Computed values

Within PBE+D3(BJ), a 2D form of Sb2Se3 in Pnma, orthorhombic (N = 4 layers) is found to have an E_vac − E_CBM of 4.22 eV. As measured, Sb2Se3 (Pnma) has an electron affinity of 4.15 eV.
Within rev-vdW-DF2, a 2D form of rhombohedral MoS2 (N = 4 layers) (remark: doubtful) is found to have an E_vac − E_CBM of 4.42 eV. When MoS2 (P63/mmc) is measured, the electron affinity is 4 eV.
A (100) slab of Sc2S2Se in I-4m2, tetragonal (t_film = 7.6 Å) was studied in r2SCAN, where its E_vac − E_CBM equals 5.31 eV.
A sheet of PbCdTe2 in R3m (1 layer) was studied in HSE06@PBE, where its E_vac − E_CBM equals 4.31 eV.
A 2D form of SnMg2Br6 in C2/m, monoclinic (1 monolayer) was studied in TPSS, where its E_vac − E_CBM equals 3.39 eV.
A sheet of BiSbSe2Te in R3m (2 layers) was studied in revPBE+D3(BJ), where its E_vac − E_CBM equals 4.53 eV.
A (11-20) slab of ordered In0.5Ga0.5Sb in P3m1, trigonal (t_film = 6.7 Å) was studied in WC, where its E_vac − E_CBM equals 4.31 eV.
Within LDA, a sheet of CdMnCl4 in P2/m (1 layer) is found to have an E_vac − E_CBM of 4.85 eV.
A (11-20) slab of B4 MgO (t_film = 6.6 Å) was studied in revPBE+D3(BJ), where its E_vac − E_CBM equals 2.29 eV. Experimentally, MgO (Fm-3m) has an electron affinity of 1 eV.
A (11-20) slab of FeLiRb2F6 in P-3m1, trigonal (t_film = 6.1 Å) was studied in PBE, where its E_vac − E_CBM equals 4.03 eV.
A (110) slab of chalcopyrite GaCuSe2 in I-42d, tetragonal (t_film = 4.0 Å) was studied in PBE+D3(BJ), where its E_vac − E_CBM equals 3.61 eV. Measurements on GaCuSe2 (I-42d) find an electron affinity of 4 eV.
A (11-20) slab of YNa3Cl6 in R-3, rhombohedral (t_film = 10.5 Å) was studied in HSE06@PBE, where its E_vac − E_CBM equals 2.12 eV.
A (001) slab of baddeleyite-type TaNO (t_film = 10.2 Å) was studied in PBE, where its E_vac − E_CBM equals 5.05 eV.
A (10-10) slab of 4H-SiC (H-passivated thin film, t = 10.7 Å) was studied in r2SCAN, where its E_vac − E_CBM equals 2.24 eV.
A (010) slab of CuAgS in Cmcm, orthorhombic (t_film = 6.8 Å) was studied in PBE, where its E_vac − E_CBM equals 4.24 eV.
A 2D form of Ga6Te3Se2S was studied in r2SCAN (remark: doubtful), where its E_vac − E_CBM equals 3.69 eV.
A 2D form of BiSbTe3 in C2/m, monoclinic (N = 2 layers) was studied in r2SCAN+rVV10, where its E_vac − E_CBM equals 4.31 eV.
Within PBEsol, a (10-10) slab of HfSiO4 in P63mc, hexagonal (t_film = 5.1 Å) is found to have an E_vac − E_CBM of 3.09 eV.
A (11-20) slab of ordered Cd0.5Zn0.5S (thickness: approx. 8 Å, indexing: ordered cell) was studied in PBE+D3(BJ), where its E_vac − E_CBM equals 3.66 eV.
The (100) surface of BaZnAsF in P4/nmm (8.4 Å film) was studied in r2SCAN+rVV10, where its E_vac − E_CBM equals 2.42 eV.
A 2D form of ordered InSe0.5S0.5 in P-3m1, trigonal (N = 3 layers) was studied in LDA (remark: doubtful), where its E_vac − E_CBM equals 4.95 eV.
A (100) slab of rutile-type CoF2 (t_film = 4.6 Å) was studied in PBEsol, where its E_vac − E_CBM equals 5.47 eV.
Within PBE, a 2D form of ordered GeS0.25Se0.75 is found to have an E_vac − E_CBM of 3.26 eV.
Within PBE+D3, a 2D form of Sb2Se2Te is found to have an E_vac − E_CBM of 4.77 eV.